Calculations on Nb–V_O–La complex (threefold O site) in HfO2 at Δμ(O) = −3 eV with HSE06 (remark: Fermi level 2 eV below the conduction edge) yield a formation energy E_f of 2.91 eV.